{"compound": "(-111)-oriented monoclinic ZrO2 after surface hydroxylation (4.5 × 10¹⁴ OH/cm² in bridging sites)", "system": "surface Zr atom (bonded to 6 O, and to N of the adsorbate; 1.6 Å below the adsorbate-free surface's top heavy atom) beside intact adsorbed imidazole, coverage 0.75 per nm²", "method": "PBEsol ΔSCF on r2SCAN+rVV10 geometries", "remark": "its lab check passed, but had no case like this; less sure for a transition metal in a compound", "core-level Zr 3d5/2 binding-energy shift (relative to the substrate's own line) [eV]": -0.25}